DFT results

Formula  Symmetry  System  Functional  Result
Zr₃PbC  Cmcm  -0.8% biaxial strain in the (010) plane  r2SCAN  unit cell dimension a 3.427 angstrom; unit-cell edge length b 12.49 angstrom; length of lattice vector c 9.107 angstrom; mass density 8.398 g/cc; average nearest-neighbour interatomic distance 2.455 angstrom; distance from carbon to the closest atom in its first coordination shell 2.292 angstrom
InNiF6  R-3  spins ferromagnetic  PBEsol  unit cell dimension a 5.056 angstrom; length of lattice vector c 13.63 angstrom; mass density 4.745 g/cc; average nearest-neighbour interatomic distance 1.891 angstrom